Computed values

Formula; Symmetry; Method; Hole conductivity effective mass (directional harmonic mean) [m_0]
Ge8H26Al2N4; P-1; mBEEF; 2.790